compound, case, theory, remark, "hafnium partial atomic charge (IAO scheme, ground state) [e]"
amorphous HfO2 on monolayer WSe2, Hf atom (bonded to 6 O at 1.97 to 2.25 Å and 1 F at 2.13 Å; bonded to the added F; 2.3 Å into the amorphous HfO2 from the interface) at an O dangling bond (backed by two Hf) with F in place of the O (charge 0; 1.4 Å into the amorphous HfO2 from the interface) in a stack, HSE06 on HSE06+D3(BJ) geometries, one small model of the interface, 1.58
HfO₂ film on the Ge(001) substrate, Hf atom (bonded to 7 O at 1.97 to 2.82 Å and 1 Cl at 3.03 Å; bonded to the added Cl; 2.0 Å into the amorphous HfO2 from the interface) at a Ge dangling bond (backed by three Ge) with added Cl (charge 0; 0.2 Å into the amorphous HfO2 from the interface) in a stack, HSE, one small model of the interface; includes a wider rearrangement of the stack, 1.53
HfO₂ on Si(110) with an interfacial SiO₂ layer, Hf atom (bonded to 6 O at 2.01 to 2.21 Å; 4.0 Å from the defect's centre; 1.9 Å into the amorphous HfO2 from the SiO2/HfO2 interface nearest the channel's upper face) at an O vacancy (charge 0; 3.5 Å into the amorphous HfO2 from the SiO2/HfO2 interface nearest the channel's upper face) in a stack, HSE, one small model of the interface, 1.61
a-HfO₂-coated a-SiO₂, Hf atom (bonded to 7 O at 2.01 to 2.37 Å; 4.6 Å from the defect's centre; 0.3 Å into the amorphous HfO2 from the interface) at interstitial H (charge +1; 1.3 Å into the amorphous HfO2 from the interface) in a stack, HSE, one small model of the interface; includes a wider rearrangement of the stack, 1.64
orthorhombic-phase (100) Hf₀.₅Zr₀.₅O₂ on top of a-SiO₂, Hf atom (bonded to 1 H at 1.90 Å and 7 O at 2.02 to 2.54 Å; bonded to the added H; 0.8 Å into the orthorhombic Hf0.5Zr0.5O2 from the interface) at an O vacancy with added 2 H (charge 0; 0.9 Å into the orthorhombic Hf0.5Zr0.5O2 from the interface) in a stack, HSE, one small model of the interface; the alloy is an ordered stand-in, 1.58
a-HfO₂-coated a-In₃GaZn₂O₈, Hf atom (bonded to 6 O at 2.05 to 2.14 Å; 2.3 Å from the defect's centre; 1.2 Å into the amorphous HfO2 from the interface) at an O vacancy (charge +2; 0.7 Å into the amorphous In3GaZn2O8 from the interface) in a stack, HSE, one small model of the interface, 1.52